Computed values

Formula, Symmetry, Case, Theory, E_vac − E_F [eV]
Ac4Mg7Ge6 (001), C2/m, -, DFT-r2SCAN, 2.71
ScTa4Ge3 (310), I4/mcm, -, DFT-r2SCAN, 3.91
anti-CdI2-type dititanium oxide (0001), -, -, DFT-PBEsol, 4.43
Th3C4Sb, I-42m, (110) surface, r2SCAN+rVV10, 3.03
HfGe2 (hafnium digermanide), P4/nmm, (113) facet, DFT-r2SCAN, 4.58
TaPt2 (103), Pnma, -, DFT-r2SCAN, 4.90
Hf2Sn, Pnma, (011) surface, DFT-r2SCAN, 4.14
MgTiTa2N4 (10-10), P-3m1, -, DFT-r2SCAN, 3.57
Co5Ge (01-12), P-3m1, -, DFT-r2SCAN, 4.78
Co5Ni2Pt5 (100), P21/m, -, DFT-r2SCAN, 5.07
CsLa2YTe4 (01-15), R-3m, -, r2SCAN+rVV10, 2.67
Sr3Pt2, R-3, (10-11) surface, DFT-r2SCAN, 2.72
BaZr2N3 (01-13), P-3m1, -, DFT-r2SCAN, 2.29
K2Sc12Ge3P2S10, C2/m, (001) surface, DFT-r2SCAN, 0.97
NiCu2Al3 (01-12), P-3m1, no spin, DFT-r2SCAN, 4.71
NiRuP6 (100), C2/m, no spin, DFT-r2SCAN, 5.15
CaInTe2, P4/mmm, (110) surface, r2SCAN+rVV10, 4.16
Ta2Mo16H3Te24 (101), P-1, -, DFT-r2SCAN, 5.01
ZrNbC2 (10-13), P63/mmc, -, DFT-r2SCAN, 3.54
Sc2Hf3B2C4 (01-15), R-3m, -, DFT-r2SCAN, 3.35
ZrRhGe, Pnma, (101) surface, DFT-r2SCAN, 3.74
Mn2FeAu2, I4/mmm, (001) surface, DFT-r2SCAN, 4.35
ScNb2Tc2 (107), I4/mmm, -, DFT-r2SCAN, 4.13
LuGe7Te2 (0001), P-3m1, -, DFT-r2SCAN, 5.55